Calculations on KCdCl3 in Pnma, #62 with r2SCAN+rVV10 yield a specific heat cv at 298 K of 0.464 J/g·K.

With r²SCAN, we obtain for Mg2AlO2(BO3) in Pbam a specific heat cv at 298 K of 0.852 J/g·K.

With r²SCAN, we obtain for SrZrTeO6 in P-31c, #163 a specific heat cv at 298 K of 0.420 J/g·K.

Calculations on MgMnGa2O6 in R3, #146 with r2SCAN+U yield a specific heat cv at 298 K of 0.572 J/g·K.

With r²SCAN, we obtain for ordered CuIn0.5Al0.5SeS in C2, #5 a specific heat cv at 298 K of 0.372 J/g·K.

Calculations on Mg5MnSb4 in P3m1, #156 with r2SCAN+rVV10 yield a specific heat cv at 298 K of 0.357 J/g·K.

Calculations on Sm3CuSiS7 in P63, #173 with r²SCAN yield a specific heat cv at 298 K of 0.348 J/g·K.

With r2SCAN+U, we obtain for α-Sr2VO4 in I4/mmm, #139 a specific heat cv at 298 K of 0.492 J/g·K.

With r²SCAN, we obtain for BaAlH5 in Pna21, #33 a specific heat cv at 298 K of 0.467 J/g·K.

With r2SCAN+rVV10, we obtain for ordered In0.25Al0.75Sb in P-43m, #215 a specific heat cv at 298 K of 0.270 J/g·K.

Calculations on PbSe in Cm, #8 with r2SCAN+rVV10 yield a specific heat cv at 298 K of 0.171 J/g·K.

Calculations on FeAs2O6 in C2/m with r2SCAN+U yield a specific heat cv at 298 K of 0.510 J/g·K.

With r²SCAN, we obtain for LiAlB2O5 in C2/c, #15 a specific heat cv at 298 K of 0.955 J/g·K.

Calculations on Ca2Al2SiO7 in P21, #4 with r²SCAN yield a specific heat cv at 298 K of 0.746 J/g·K.

With r2SCAN+rVV10, we obtain for OsCl4 in Cmmm, #65 a specific heat cv at 298 K of 0.341 J/g·K.

Calculations on AgAuAl2O4 in P-6m2, #187 with r²SCAN yield a specific heat cv at 298 K of 0.346 J/g·K.

Calculations on Pd(BF4)F in P4/n, #85 with r²SCAN yield a specific heat cv at 298 K of 0.602 J/g·K.

Calculations on Ca3AsBr3 in Pm-3m, #221 with r2SCAN+rVV10 yield a specific heat cv at 298 K of 0.385 J/g·K.

Calculations on CuGa5S8 in P-42m, #111 with r²SCAN yield a specific heat cv at 298 K of 0.465 J/g·K.

Calculations on SrGeS2 in Pmc21, #26 with r²SCAN yield a specific heat cv at 298 K of 0.416 J/g·K.

With r²SCAN, we obtain for monoclinic Cu2SiS3 a specific heat cv at 298 K of 0.520 J/g·K.

With r²SCAN, we obtain for Li3GaN2 in Ia-3 a specific heat cv at 298 K of 0.890 J/g·K.

With r2SCAN+rVV10, we obtain for InSb2S4Cl in C2/m, #12 a specific heat cv at 298 K of 0.356 J/g·K.

With r²SCAN, we obtain for InAsF6 in R-3, #148 a specific heat cv at 298 K of 0.527 J/g·K.

With r2SCAN+U, we obtain for Ba7Cr(BO3)6 in P-1, #2 a specific heat cv at 298 K of 0.406 J/g·K.

Calculations on half-Heusler HfIrSb in F-43m with r²SCAN yield a specific heat cv at 298 K of 0.146 J/g·K.

Calculations on K3GeO3(NH2) in P-1, #2 with r²SCAN yield a specific heat cv at 298 K of 0.694 J/g·K.

Calculations on NH4VO(PO4)·H2O in P21, #4 with r2SCAN+U+rVV10 yield a specific heat cv at 298 K of 0.952 J/g·K.

With r²SCAN, we obtain for chalcopyrite-type LiPN2 a specific heat cv at 298 K of 0.862 J/g·K.

Calculations on double perovskite NaBa2IO6 with r²SCAN yield a specific heat cv at 298 K of 0.380 J/g·K.

With r2SCAN+rVV10, we obtain for tellurite (TeO2) a specific heat cv at 298 K of 0.369 J/g·K.

Calculations on K2Sn2Si2O7 in P-3m1 with r²SCAN yield a specific heat cv at 298 K of 0.494 J/g·K.